Cs2O (P-3m1, No. 164) was studied in the Bethe-Salpeter equation (on r2SCAN's bands), where its BSE binding energy of the lowest singlet exciton equals 0.483 eV, its energy difference ΔE between the first non-dark singlet state and the lowest singlet state equals 0.000 meV and its exciton singlet–triplet splitting equals 30.0 meV.
CsIrGe (P6_3/mmc, No. 194) was studied in r2SCAN, where its formation energy from the elements equals -0.04 eV per atom.
⅔ H + ⅓ Br on Si(111) at +1% strain was studied in PBEsol, where its grafting reaction energy equals -0.255 eV per site.
the PrNiSi(110) surface (I4_1md, No. 109) (no spin) was studied in r2SCAN, where its work function φ equals 3.52 eV.
Nd2Ti2O7 (Fd-3m) was studied in HSE06 (remark: 4f levels left out), where its theoretical smallest direct gap equals 4.47 eV.
the ThSn2(001) surface (Cmcm, No. 63) was studied in PBE, where its work function φ equals 3.68 eV.
the Cu2MnAl Heusler alloy(100) surface was studied in RPBE, where its DFT (RPBE) adsorption energy for Cl* equals -1.38 eV, its E_ads of OH (RPBE) equals -0.95 eV and its ΔE_Cl* − ΔE_OH* from RPBE equals -0.43 eV.
the Tl3PS4(100) surface (I-43m, No. 217) was studied in HSE06, with the vacuum from r2SCAN+rVV10, where its ionisation energy calculated with HSE06 equals 6.20 eV and its depth of the HSE06 conduction band edge below the vacuum level at the most stable surface equals 3.76 eV.
Within r2SCAN, Li2BaCaH6 (R3, No. 146) is found to have a density ρ of 2.87 g/cm³ and a cohesive energy of the solid of 2.70 eV per atom.
Within r2SCAN, chalcopyrite AgInTe2 is found to have a magnetic moment per atom of 0.00 μB/atom.
CaMgPd6 (P4/mmm) was studied in r2SCAN, where its theoretical energy band gap equals 0.00 eV.
BeZr6I12 (R-3, No. 148) was studied in r2SCAN+rVV10, where its V/N equals 32.8 Å3/atom.
aluminum-doped 4H-SiC with a doping concentration of 10^17.9 cm⁻³, grown at 1750 °C and anion share 0.8 was studied in HSE06 defect energies in mass action, where its log₁₀ of the valence-band hole concentration in cm⁻³ equals 16.98, its base-10 logarithm of the compensating charge per cubic centimeter equals 12.47, its solid solubility as log10(atoms/cm³) equals 19.69 and its dopant supersaturation equals -1.31 eV.
K2TaF7 (P2_1/c, No. 14) was studied in r2SCAN, where its depth of the hole polaron level equals 4.52 eV and its EST(h⁺) equals 2.00 eV.
Within r2SCAN+rVV10, Pm2SnI2 (R-3m) is found to have an exfoliation energy (E_exf) of 12.3 meV/Å^2.
Within r2SCAN+rVV10, BaCaSi (Pnma, No. 62) is found to have a magnetic moment per atom of 0.00 μB/atom.